tetragonal beryllium gallium vanadium nitride (Be2GaVN4) in I-42m, (001) surface plane by r2SCAN => surface formation energy 2.22 J m-2
monoclinic copper sulfide (Cu5S3) in C2/m, (20-1) surface plane by PBEsol => surface formation energy 0.25 J m-2
tetragonal intermetallic Li8MgNi in P4mm, (110) surface plane by r2SCAN => electron work function 3.23 eV
rhombohedral ordered GeTe0.25Se0.75 in R3m, (11-20) surface plane by HSE06, as a correction to r2SCAN+rVV10 => IP_HSE06 4.49 eV, HSE06 electron affinity of the most stable surface 4.13 eV
CaTi7N8 in Fm-3m by r2SCAN => cell volume per atom 9.9 Å3/atom
orthorhombic strontium copper fluoride (SrCuF4) in Pnma by HSE06 => calculated Eg^dir 4.47 eV, calculated electronic band gap Eg with SOC included 4.44 eV
monoclinic calcium yttrium thorium carbide (CaY6ThC10) in Pm by r2SCAN => D_calc 5.19 g/cm³, E_compound − E_competing phases 32 meV atom⁻¹, atomization energy per atom 6.46 eV atom⁻¹, electronic DOS g(EF) 0.32 per eV per atom
tetragonal Ga4Zn11HgS16Cl4 in P-4, (001) surface plane by DD-RSH-CAM, as a correction to r2SCAN+rVV10 => DD-RSH-CAM ionization potential 9.27 eV, electron affinity (EA) from the DD-RSH-CAM hybrid functional 5.82 eV
cubic osmium tantalum oxide (OsTaO6) in Fm-3m, (100) surface plane by r2SCAN => E_ads(H) from r2SCAN -0.89 eV
orthorhombic Ge3TeSe2 in Pnma by r2SCAN => shear modulus μ 13 GPa, Young's modulus E 32 GPa
FeSi-type RuSi in P213 by the study of doping limits (r2SCAN, against HSE06's band edges) => Fermi-level limit for hole doping, measured upward from the top of the valence band -1.19 eV, n-type doping limit below the CBM -0.30 eV
triclinic Nb9Ta3Ga2Sc9CoO48 in P1 by r2SCAN => E_f -3.15 eV atom⁻¹